Simulation summary

Within OFR2, Al₂BeSiN₄ (I4̄2m, tetragonal) is found to have an effective mass of electrons of 0.38 m₀.
Within r²SCAN+D4, Zn₂Cd₂Mg₂SO₅ (C2, monoclinic) is found to have an effective mass of electrons of 0.22 m₀.
NiSe₆I₂ (P1̄, triclinic) was studied in MS1, where its effective mass of electrons equals 0.73 m₀.
Within PBEsol+U, ZnCd₃Se₄ (Cm, monoclinic) is found to have an effective mass of electrons of 0.07 m₀.
Zr4Se3S5 (Cm) was studied in HSE06+D3(BJ), where its effective mass of electrons equals 0.54 m₀.
SnCaNaK (F4̄3m, cubic) was studied in DFT (r2SCAN), where its effective mass of electrons equals 0.28 m₀.
Within vdW-DF, ZnIn2SnO6 (R-3) is found to have an effective mass of electrons of 0.19 m₀.
ZrHfPb₂O₆ (P1, triclinic) was studied in DFT (LDA), where its effective mass of electrons equals 0.33 m₀.
Pt₂TiS₂Se₄ (Cm, monoclinic) was studied in BEEF-vdW, where its effective mass of electrons equals 0.66 m₀.
Within AM05, bismuth antimonate (BiSbO₄) (I4₁/a, tetragonal) is found to have an effective mass of electrons of 0.70 m₀.
Rb3LiI8 (Cm) was studied in DFT-PBEsol, where its effective mass of electrons equals 0.58 m₀.
ZrPbAg₂S₂Se₂ (C2, monoclinic) was studied in MGGAC, where its effective mass of electrons equals 0.67 m₀.